First-principles data

r²SCAN gives monoclinic ThCN [#12] (spin-unpolarized) a formation energy of -1.14 eV/atom.
r²SCAN gives tetragonal ZnSiP2 [#115] a formation energy of -0.35 eV/atom. When ZnSiP2 (I-42d) is measured, the formation enthalpy is -123.9 kJ/mol.
r2SCAN+rVV10 predicts that monoclinic K3Sr16Sm5Sb2S22 [#8] has a formation energy of -2.29 eV/atom.
r2SCAN+rVV10 gives Na2Cr2O7 [P-3] a formation energy of -1.88 eV/atom. When Na2Cr2O7 (P-1) is measured, the formation enthalpy is -1962 kJ/mol.
r²SCAN predicts that rhombohedral AlVO3 [#161] has a formation energy of -2.92 eV/atom.
r²SCAN predicts that MnCuGe [P-62m] has a formation energy of -0.12 eV/atom.
r²SCAN gives LuScCu4 [F-43m] a formation energy of -0.20 eV/atom.
r²SCAN predicts that monoclinic BeSnAsP [#9] has a formation energy of -0.27 eV/atom.
r2SCAN+rVV10 gives triclinic Cs7SiAs7S15 [#1] a formation energy of -0.79 eV/atom.
r²SCAN predicts that cubic MgNiH3 [#221] has a formation energy of -0.19 eV/atom.
r²SCAN gives tetragonal BaLaCuO2(BO3) [#100] a formation energy of -2.73 eV/atom.
r²SCAN gives CsPd2P4 [I4/mmm] a formation energy of -0.43 eV/atom.
r2SCAN+D4 predicts that triclinic NbMoSb3Se2S2 [#2] has a formation energy of -0.62 eV/atom.
r²SCAN gives monoclinic ordered Ga0.2Al0.8P [#4] a formation energy of -0.69 eV/atom.
HSE06 predicts that monoclinic CaLaAlSiN4 [#4] has a formation energy of -1.37 eV/atom.
r2SCAN+D4 predicts that trigonal CdTe3 [#164] has a formation energy of -0.02 eV/atom.
r²SCAN predicts that trigonal KZr10O2N9 [#164] has a formation energy of -2.09 eV/atom.
r2SCAN+rVV10 predicts that monoclinic Al8Sb2Te9 [#4] has a formation energy of -0.44 eV/atom.
PBE0 gives triclinic Ba10(O2)(PO4)6 [#2] a formation energy of -2.96 eV/atom.
r²SCAN predicts that monoclinic CaSc2Hf2N5 [#12] has a formation energy of -2.01 eV/atom.
r²SCAN predicts that Mo3Ga2C [P4132] has a formation energy of -0.07 eV/atom.
r²SCAN gives monoclinic GaZrF7 [#14] a formation energy of -3.53 eV/atom.
r²SCAN gives SrSc2RuGe [P4/nmm] a formation energy of -0.75 eV/atom.
r²SCAN predicts that rhombohedral Sc3FeCo8 [#160] has a formation energy of -0.20 eV/atom.
r2SCAN+rVV10 gives trigonal Ac2SiCl2 [#164] a formation energy of -1.91 eV/atom.
r²SCAN gives orthorhombic ZnGe2 [#63] a formation energy of 0.17 eV/atom.
r²SCAN predicts that cubic YIr3B [#221] has a formation energy of -0.69 eV/atom.
r²SCAN predicts that cubic Li3Bi3Te2O12 [#230] has a formation energy of -1.53 eV/atom.
r²SCAN gives rhombohedral Cs2SrO2 [#166] a formation energy of -1.81 eV/atom.
r²SCAN gives Ti3Sn2O8 [Pbam] a formation energy of -2.67 eV/atom.
HSE06 predicts that orthorhombic Mo3O8 [#65] has a formation energy of -1.86 eV/atom.
r²SCAN gives orthorhombic ScPS [#62] a formation energy of -1.57 eV/atom.